Simulation summary

formula	symmetry	system	method	remark	defect formation energy [eV]
Zr3GeO8	I-42m	neutral O interstitial, 24-atom cell, from the pure elements	MACE-MPA-0 (machine-learned potential)	-	2.07
Sc6PtBi2	P31m, No. 157	neutral point defect Pt_Bi, 27-atom cell, from the pure elements	MS-PBEl	doubtful: it includes the strain energy of another functional's geometry	-0.54